Simulation summary

Crystal; Space group; System; Theory; Result
In2Al3P5; Cm; neutral Al vacancy (site 1 of 3), 30-atom cell; DFT (PBEsol); "theoretical max. energy gap near EF 0.416 eV; theoretical electronic gap between occupied and empty levels 0.000 eV"
MgPb3Se6Sn2; #156; neutral Mg on the Sn site (site 1 of 2), 36-atom host supercell; DFT-LDA; "theoretical max. energy gap near EF 0.475 eV; theoretical electronic gap between occupied and empty levels 0.475 eV"
K2Li2O4Pb; #12; neutral K vacancy, 27-atom host supercell; HSE06 hybrid DFT; "theoretical max. energy gap near EF 1.822 eV; theoretical electronic gap between occupied and empty levels 1.066 eV; total magnetic moment per cell 1 Bohr magnetons; largest local magnetic moment (spin contribution) 0.662 Bohr magnetons"
ordered CaSe0.25Te0.75; #65; substitutional I impurity at the Se site, 1/4 substitution; HSE06 hybrid DFT; "theoretical max. energy gap near EF 2.372 eV; theoretical electronic gap between occupied and empty levels 0.000 eV"